Compound, Symmetry, Case, Theory, Remark, Result
Sr2ZnPAs, P21/m, "(100) surface, 21.1 Å film", HISS, -, calculated smallest direct gap 1.384 eV
tetragonal TaNb₆Pd, I4/mmm, "neutral antisite Pd on the Ta sublattice (Pd_{Ta}), 32-atom cell, from the pure elements", optB88-vdW, doubtful: it includes the strain energy of another functional's geometry, formation energy -0.6 eV